First-principles data

Task: estimate the r2SCAN+U result for MgFe4V2O12 (Cm).
Answer: largest local moment 3.79 μ_B, saturation magnetic polarisation J_s 0.00 T and energy of the lowest non-ferromagnetic order relative to the ferromagnetic state -209 meV per magnetic atom

Task: estimate the DFT-r2SCAN result for Mn13Pd7As (Imm2) (remark: the magnetic order is undecided).
Answer: largest local moment 3.99 μ_B, saturation magnetic polarisation J_s 0.15 T, magnitude of the spin polarisation P at the Fermi energy 10 % and energy of the lowest non-ferromagnetic order relative to the ferromagnetic state -280.2 meV per magnetic atom

Q: What does r2SCAN+U give for CuHgO2 (I4_1/a)?
A: The largest local moment is 0.65 μ_B, the saturation magnetic polarisation J_s is 0.00 T and the energy of the lowest non-ferromagnetic order relative to the ferromagnetic state is -18 meV per magnetic atom.

Task: estimate the DFT-r2SCAN result for LuMn4Si2 (P4_2/mnm).
Answer: largest local moment 3.28 μ_B, saturation magnetic polarisation J_s 0.00 T, magnitude of the spin polarisation P at the Fermi energy 0.00 % and energy of the lowest non-ferromagnetic order relative to the ferromagnetic state -214 meV per magnetic atom

Q: What does DFT-r2SCAN give for LiCa6Ni3O12 (R-3)?
A: The largest local moment is 1.88 μ_B, the saturation magnetic polarisation J_s is 0.00 T and the energy of the lowest non-ferromagnetic order relative to the ferromagnetic state is -4 meV per magnetic atom.

Task: estimate the r2SCAN+U result for Mn2MoO6 (Pnma).
Answer: largest local moment 3.28 μ_B, saturation magnetic polarisation J_s 0.00 T and energy of the lowest non-ferromagnetic order relative to the ferromagnetic state -17 meV per magnetic atom

Task: estimate the r2SCAN+rVV10 result for FeIn2Se3S (P2_1/m).
Answer: largest local moment 3.23 μ_B, saturation magnetic polarisation J_s 0.00 T and energy of the lowest non-ferromagnetic order relative to the ferromagnetic state -81.6 meV per magnetic atom

Task: estimate the r2SCAN+U+rVV10 result for Bi2FeO5 (Cmc2_1).
Answer: largest local moment 3.14 μ_B, saturation magnetic polarisation J_s 0.00 T and energy of the lowest non-ferromagnetic order relative to the ferromagnetic state -31 meV per magnetic atom

Task: estimate the DFT-HSE06 result for colquiriite-type LiCaFeF6.
Answer: largest local moment 4.13 μ_B, saturation magnetic polarisation J_s 0.00 T and energy of the lowest non-ferromagnetic order relative to the ferromagnetic state 0.0 meV per magnetic atom

When MnCr2O4 (Fd-3m) is measured, the saturation moment per atom is 0.171 μB (spinel, net moment below Curie temperature, conical spiral structure).
Task: estimate the r2SCAN+U result for MnCr2O4 (Fd-3m).
Answer: largest local moment 4.02 μ_B, saturation magnetic polarisation J_s 0.15 T and energy of the lowest non-ferromagnetic order relative to the ferromagnetic state -25 meV per magnetic atom

Task: estimate the DFT-r2SCAN result for Sr6GeRu3SbO18 (P1).
Answer: largest local moment 1.38 μ_B, saturation magnetic polarisation J_s 0.00 T and energy of the lowest non-ferromagnetic order relative to the ferromagnetic state -32.6 meV per magnetic atom

Task: estimate the r2SCAN+rVV10 result for Y2Mn2Te5 (Immm).
Answer: largest local moment 4.17 μ_B, saturation magnetic polarisation J_s 0.00 T and energy of the lowest non-ferromagnetic order relative to the ferromagnetic state -214 meV per magnetic atom

Q: What does DFT-r2SCAN give for K7Ti7SbTe13 (P1) (remark: the magnetic order is undecided)?
A: The largest local moment is 0.95 μ_B and the saturation magnetic polarisation J_s is 0.08 T.

Q: What does DFT-r2SCAN give for CaNb2S6 (P1)?
A: The largest local moment is 0.29 μ_B, the saturation magnetic polarisation J_s is 0.00 T, the magnitude of the spin polarisation P at the Fermi energy is 0.00 % and the energy of the lowest non-ferromagnetic order relative to the ferromagnetic state is -9 meV per magnetic atom.

Task: estimate the DFT-r2SCAN result for TiWSn2 (P2_1/m).
Answer: largest local moment 0.57 μ_B, saturation magnetic polarisation J_s 0.00 T, magnitude of the spin polarisation P at the Fermi energy 0.00 % and energy of the lowest non-ferromagnetic order relative to the ferromagnetic state -5 meV per magnetic atom

Task: estimate the r2SCAN+rVV10 result for SnIr2O6 (Pmma) (remark: the magnetic order is undecided).
Answer: largest local moment 0.11 μ_B, saturation magnetic polarisation J_s 0.00 T, magnitude of the spin polarisation P at the Fermi energy 1 % and energy of the lowest non-ferromagnetic order relative to the ferromagnetic state 0.0 meV per magnetic atom

Task: estimate the DFT-r2SCAN result for K5HfO3N (P-1).
Answer: largest local moment 0.19 μ_B, saturation magnetic polarisation J_s 0.00 T and energy of the lowest non-ferromagnetic order relative to the ferromagnetic state -18 meV per magnetic atom

Q: What does DFT-r2SCAN give for Co3Rh4Pt (P4/mmm)?
A: The largest local moment is 2.25 μ_B, the saturation magnetic polarisation J_s is 1.05 T, the magnitude of the spin polarisation P at the Fermi energy is 18 % and the energy of the lowest non-ferromagnetic order relative to the ferromagnetic state is 42 meV per magnetic atom.

Task: estimate the DFT-r2SCAN result for Cr4S5 (Cmcm).
Answer: largest local moment 3.40 μ_B, saturation magnetic polarisation J_s 1.08 T, magnitude of the spin polarisation P at the Fermi energy 97 % and energy of the lowest non-ferromagnetic order relative to the ferromagnetic state 16 meV per magnetic atom

Task: estimate the DFT-r2SCAN result for CrH2 (I4/mmm).
Answer: largest local moment 2.45 μ_B, saturation magnetic polarisation J_s 0.00 T, magnitude of the spin polarisation P at the Fermi energy 0.00 % and energy of the lowest non-ferromagnetic order relative to the ferromagnetic state -9 meV per magnetic atom

Q: What does DFT-r2SCAN give for Ca2MnAsO6 (Cc)?
A: The largest local moment is 3.20 μ_B, the saturation magnetic polarisation J_s is 0.00 T and the energy of the lowest non-ferromagnetic order relative to the ferromagnetic state is -18 meV per magnetic atom.

Task: estimate the DFT-r2SCAN result for Cu4IrO4 (Fmmm).
Answer: largest local moment 0.57 μ_B, saturation magnetic polarisation J_s 0.00 T and magnitude of the spin polarisation P at the Fermi energy 0.00 %

Q: What does DFT-r2SCAN give for LiFeGe (F-43m)?
A: The largest local moment is 3.19 μ_B, the saturation magnetic polarisation J_s is 0.00 T, the magnitude of the spin polarisation P at the Fermi energy is 0.00 % and the energy of the lowest non-ferromagnetic order relative to the ferromagnetic state is -245 meV per magnetic atom.

Q: What does DFT-r2SCAN give for Cr3ZnN (P-4m2)?
A: The largest local moment is 2.52 μ_B, the saturation magnetic polarisation J_s is 0.00 T, the magnitude of the spin polarisation P at the Fermi energy is 0.00 % and the energy of the lowest non-ferromagnetic order relative to the ferromagnetic state is -276 meV per magnetic atom.

Task: estimate the DFT-r2SCAN result for Ti2MnIn (Fm-3m).
Answer: largest local moment 3.34 μ_B, saturation magnetic polarisation J_s 0.16 T, magnitude of the spin polarisation P at the Fermi energy 62 % and energy of the lowest non-ferromagnetic order relative to the ferromagnetic state 111 meV per magnetic atom

Task: estimate the r2SCAN+U result for Mn2O(PO4) (C2/c).
Answer: largest local moment 4.22 μ_B, saturation magnetic polarisation J_s 0.00 T and energy of the lowest non-ferromagnetic order relative to the ferromagnetic state -32 meV per magnetic atom

Q: What does DFT-PBEsol give for AcCoNi4 (Cmmm)?
A: The largest local moment is 1.42 μ_B, the saturation magnetic polarisation J_s is 0.36 T, the magnitude of the spin polarisation P at the Fermi energy is 72 % and the energy of the lowest non-ferromagnetic order relative to the ferromagnetic state is 48 meV per magnetic atom.

Task: estimate the r2SCAN+U result for Hf2TiO5 (C2/m).
Answer: largest local moment 1.19 μ_B and saturation magnetic polarisation J_s 0.00 T

Task: estimate the DFT-PBEsol result for Ti15CrC13 (R3m).
Answer: largest local moment 0.57 μ_B, saturation magnetic polarisation J_s 0.02 T, magnitude of the spin polarisation P at the Fermi energy 2 % and energy of the lowest non-ferromagnetic order relative to the ferromagnetic state 4 meV per magnetic atom

Q: What does DFT-r2SCAN give for Mn2NF (C2/m)?
A: The largest local moment is 3.85 μ_B, the saturation magnetic polarisation J_s is 0.00 T and the magnitude of the spin polarisation P at the Fermi energy is 0.00 %.

Task: estimate the DFT-r2SCAN result for YbZnCl5 (P-1).
Answer: largest local moment 0.86 μ_B, saturation magnetic polarisation J_s 0.00 T and energy of the lowest non-ferromagnetic order relative to the ferromagnetic state -2.2 meV per magnetic atom

Q: What does DFT-r2SCAN give for Sc2B (Pmmm) (remark: the magnetic order is undecided)?
A: The largest local moment is 0.67 μ_B, the saturation magnetic polarisation J_s is 0.09 T and the magnitude of the spin polarisation P at the Fermi energy is 27 %.